According to r2SCAN+rVV10, a Mo atom (bonded to 6 C, and to 2 Cu of the surface) of intact adsorbed Mo(CO)6 on clean Cu₂O(111) surface (surface coverage 0.81 nm⁻²) (remark: another termination may be more stable; the surface is metastable, as it has a lower form; partly dissociated, with a bond stretched by over 18%; includes a rearrangement of the slab; a bond of the surface opens) has a minimum bond distance r_min(Mo–C) of 2.00 angstrom, a distance from Mo to its farthest bonded C neighbor of 2.43 angstrom, a smallest r(Mo–Cu) to a substrate atom of 2.77 angstrom, a distance from Mo to the farthest surface Cu atom bonded to it of 2.91 angstrom and a perpendicular height above the outermost heavy atom of the adsorbate-free substrate of 1.8 angstrom.